DFT results

Crystal & Space group & Theory & Result \\
\hline
Pt$_{2}$MgSrGe$_{2}$ & P$\bar{3}$m1 & DFT-r2SCAN & interband ε2 (3 eV) 10; interband ε2 (5 eV) 6.0 \\
CrMo$_{5}$W$_{4}$ & P4/mmm & DFT-r2SCAN & interband ε2 (3 eV) 23; interband ε2 (5 eV) 22 \\
Sc$_{4}$CPSe$_{2}$ & P2/m & DFT-r2SCAN & interband ε2 (3 eV) 8.6; interband ε2 (5 eV) 10 \\
TaNi9Ge2 & P4/mmm & DFT-r2SCAN & interband ε2 (0.5 eV) 23; interband ε2 (0.75 eV) 47; interband ε2 (1 eV) 54; interband ε2 (1.25 eV) 59; interband ε2 (1.5 eV) 55; interband ε2 (2 eV) 25 \\
CrMo$_{2}$W & P4mm & DFT-r2SCAN & interband ε2 (0.5 eV) 47; interband ε2 (0.75 eV) 88; interband ε2 (1 eV) 50; interband ε2 (1.25 eV) 35; interband ε2 (1.5 eV) 30; interband ε2 (2 eV) 31 \\
In$_{3}$PtY$_{2}$ & Pmm2 & DFT-r2SCAN & interband ε2 (3 eV) 12; interband ε2 (5 eV) 7.5 \\
GaZn$_{2}$Ir$_{4}$Ti & P4/mmm & DFT-r2SCAN & interband ε2 (0.5 eV) 14; interband ε2 (0.75 eV) 12; interband ε2 (1 eV) 14; interband ε2 (1.25 eV) 18; interband ε2 (1.5 eV) 20; interband ε2 (2 eV) 17 \\
Ni2Zn3Ge & Fd-3m & DFT-r2SCAN & interband ε2 (0.5 eV) 38; interband ε2 (0.75 eV) 11; interband ε2 (1 eV) 19; interband ε2 (1.25 eV) 31; interband ε2 (1.5 eV) 32; interband ε2 (2 eV) 29 \\